At the HSE06 level, Mg$_6$SiO$_8$ [Fm-3m] shows a ΔE$_f$ of -2.82 eV per atom.
At the r²SCAN+rVV10 level, molybdenum trisulphide (MoS$_3$) [Ama2] shows a ΔE$_f$ of -0.25 eV per atom. Measurements on MoS3 (phase not stated) find a formation enthalpy of -0.663 eV/atom (298 K).